In2Ga4S9 (space group P-4n2)
functional: r²SCAN+rVV10
net magnetic moment μ: 0.0 μB per atom

Sr2PI (space group R-3m), (10-14) surface plane
functional: DFT (r2SCAN)
γ_surf: 0.4 J/m^2

RhPt2Cu (space group P4/mmm)
functional: DFT (r2SCAN)
formation energy: -0.1 eV per atom

Zr2SnGeSbTe (space group P4mm)
functional: DFT (r2SCAN)
average volume per atom: 23 Å³/atom

HfZrCS (space group P-3m1)
functional: DFT (r2SCAN)
net magnetic moment μ: 0.0 μB per atom

Nd8TaO4(AsO4)7 (space group P1)
functional: DFT (r2SCAN)
density: 6.10 g cm⁻³
energy above the lowest-energy combination of other phases: 29 meV per atom

TaMo3N6 (space group P63/mcm), face: (0 0 1), rich: N
functional: DFT (r2SCAN)
E_surf of the energetically preferred (001) termination in the N-rich limit: 2.26 J/m^2
Φ of the (001) surface (lowest-energy termination, N-rich limit): 3.51 eV

defect chalcopyrite MnGa2S4
functional: DFT (r2SCAN)
largest atom-resolved magnetic moment: 4.21 μ_B
magnetization: 0.00 T
lowest energy among non-FM spin configurations, referenced to FM: -7 meV per magnetic atom